| crystal | case | functional | remark | result |
|---|---|---|---|---|
| TiN(100) (clean surface) | dicarbonyl(methylcyclopentadienyl)(nitrosyl)molybdenum adsorbed on a full inhibitor layer of aniline (bound by aniline → C6H6N* + ½ H2; 4.5 per nm²), less one molecule per cell,, 1.78 nm² slab cell, gas phase at 10 Pa | transition-state theory on optB88-vdW//r2SCAN+rVV10 | not checked against measurements; its electronic state is in doubt; with estimated vibrations | log10(θ) at adsorption-desorption equilibrium for the intact molecule, 250 °C, reactions ignored -5.7 |
| a-SiO₂ (4.1 OH/nm²) | Mo(CO)6 adsorbed on a full inhibitor layer of (dimethylamino)dimethyl(octyl)silane (bound by SiMe2(nOct)(NMe2) + H* → SiC10H23* + C2H7N; 2.8 per nm²), less one molecule per cell,, 1.45 nm² slab cell, gas phase at 10 Pa | transition-state theory on ωB97M-V//r2SCAN+rVV10 | not checked against measurements; a better pose may have been missed; one patch of a glass that a learned potential made; the reference layer relaxed to a lower form; the slab has a lower form; with estimated vibrations | log10(θ) at adsorption-desorption equilibrium for the intact molecule, 250 °C, reactions ignored -7.8 |
| bare Cu(111) surface | tricarbonyl(trimethylenemethane)ruthenium adsorbed on a full inhibitor layer of butyltrihydroxysilane (bound by Si(nBu)(OH)3 → SiC4H11O3* + ½ H2; 5.4 per nm²), 1.48 nm² slab cell, gas phase at 10 Pa | transition-state theory on rev-vdW-DF2//r2SCAN+rVV10 | not checked against measurements; the reference layer relaxed to a lower form; with estimated vibrations | log10(θ) at adsorption-desorption equilibrium for the intact molecule, 250 °C, reactions ignored -12.3 |
| bare Ru(0001) surface | bis(ethylcyclopentadienyl)ruthenium adsorbed on a full inhibitor layer of octylphosphonic acid (bound by OctPO3H2 → PC8H18O3* + ½ H2; 5.7 per nm²), 1.57 nm² slab cell, gas phase at 10 Pa | transition-state theory on rev-vdW-DF2//r2SCAN+rVV10 | not checked against measurements; with estimated vibrations | log10(θ) at adsorption-desorption equilibrium for the intact molecule, 250 °C, reactions ignored -10.8 |
| aminated monoclinic HfO2(001), with 3.8 bridging NH2 and 3.8 bridging OH per nm² | tetrakis(dimethylamido)hafnium adsorbed, 1.06 nm² cell, gas at 10 Pa | transition-state theory on ωB97M-V//r2SCAN+rVV10 | not checked against measurements; crowded by its periodic images; the slab has a lower form | log10(θ) at adsorption-desorption equilibrium for the intact molecule, 250 °C, reactions ignored -3.2 |
| bare W(110) surface | MoO2Cl2 adsorbed on a full inhibitor layer of butanethiol (bound by BuSH → C4H9S* + ½ H2; 6.1 per nm²), less one molecule per cell,, 1.48 nm² slab cell, gas phase at 10 Pa | transition-state theory on r2SCAN+rVV10 | not checked against measurements; it binds more strongly between the inhibitors; the adsorbed precursor is ionized, so this holds only at about one per cell; the reference layer relaxed to a lower form; with estimated vibrations | log10(θ) at adsorption-desorption equilibrium for the intact molecule, 400 °C, reactions ignored -5.4 |
| bare Ir(111) surface | MoCl5 adsorbed on a full inhibitor layer of aniline (bound by aniline → aniline*; 1.3 per nm²), 1.59 nm² slab cell, gas phase at 10 Pa | transition-state theory on r2SCAN+rVV10 | not checked against measurements; with estimated vibrations | log10(θ) at adsorption-desorption equilibrium for the intact molecule, 400 °C, reactions ignored 0.0 |
| amorphous Si₃N₄ with 4.3 NH₂ and 4.3 NH per 100 Å² of surface | MoCl5 adsorbed on a full inhibitor layer of butyltrihydroxysilane (bound by Si(nBu)(OH)3 + NH2* → SiC4H11O3* + NH3; 3.4 per nm²), 1.16 nm² slab cell, gas phase at 10 Pa | transition-state theory on optB88-vdW//r2SCAN+rVV10 | not checked against measurements; its electronic state is in doubt; one patch of a glass that a learned potential made; the slab has a lower form; with estimated vibrations | log10(θ) at adsorption-desorption equilibrium for the intact molecule, 400 °C, reactions ignored -7.4 |
| wurtzite-structure (B4) CoO(0001) with 5.7 bridging OH per nm², standing in for the native oxide of cobalt | Hf(NO3)4 adsorbed, 1.40 nm² slab cell, gas phase at 10 Pa | transition-state theory on rev-vdW-DF2//r2SCAN+rVV10 | not checked against measurements; includes a rearrangement of the surface; the adsorbed molecule has a nearly broken bond; this method nearly closes the oxide's gap | log10(θ) at adsorption-desorption equilibrium for the intact molecule, 250 °C, reactions ignored 0.0 |